First-principles data

Formula  Symmetry  Theory  Formation energy from the elements [eV/atom]
NbTi3  I4/mmm  OFR2  0.08